DFT results

Crystal  Symmetry  Case  Functional  Remark  Enthalpy of formation [eV atom⁻¹]
Pt7Co2  P-31m  -  r2SCAN+rVV10  -  -0.11
GaBaSiF  P4/nmm  -  DFT (PBEsol)  -  -1.64
Al5InAsSb5  P3m1  -  DFT (PBEsol)  -  -0.14
InSc2GaN4  P2/m  -  MACE-MPA-0 (machine-learned potential)  -  -0.88
LuHBrI  P-3m1  P-3m1-ordered, unlike-pair fraction 25%  rev-vdW-DF2  -  -1.50
Cd3PbS4  Pm  -  DFT-LDA  doubtful: it includes the strain energy of another functional's geometry  -0.54
ordered In0.75Al0.25As  Cm  P1-ordered, unlike-pair fraction 46%  MACE-MPA-0 (machine-learned potential)  -  -0.30
Mg4Ta2O9  P3  -  SevenNet-l3i5 (machine-learned potential)  -  -2.57
PtNbSe2Te2  P-3m1  -  rev-vdW-DF2  -  -0.39
Ti4GaS8  F-43m  -  PET-OMat-S (machine-learned potential)  -  -1.25
In2SnGeP4  Fmm2  -  rMS-RPBEl  -  0.00
Si3C2  I-4m2  -  DFT-LDA  doubtful: it includes the strain energy of another functional's geometry  0.61